Simulation summary

Sc on Hf's site next to Ti on Hf's site in HfO2 (Pca21) (charge 0, spin 1/2, about C1 symmetry, nucleus: Hf with 7 O at 2.03 to 2.26 Å, 4.65 Å from the atom with the most spin) was studied in DD-PBE0 on HSE06 geometries (remark: hardly checked against measurements for such a metal; a lower, rearranged state exists; the electron may be partly the host's own; the isotropic part lacks core polarization), where its ¹⁷⁷Hf Fermi contact hyperfine interaction equals 3.10 MHz and its ¹⁷⁷Hf anisotropic hyperfine parameter b (A∥ = a + 2b) equals 0.93 MHz.